Al on Zn's site next to interstitial O in InGaZnO4 [P2/m] (Ga and Zn ordered in rows, charge -1, on the O site with 2 Ga at 1.89 to 1.90 Å and 2 Zn at 1.99 to 2.34 Å, atom: Zn with 6 O at 2.00 to 2.23 Å, 2.0 Å from the defect) was studied in r2SCAN ΔSCF (remark: such values missed their lab check, which had only other elements), where its Zn 2p core-level binding energy shift from the defect-free crystal equals -0.65 eV, its initial-state component of the zinc 2p XPS chemical shift, referenced to the defect-free host equals -0.80 eV and its screening contribution to the Zn 2p binding-energy shift with respect to the pristine crystal equals 0.15 eV.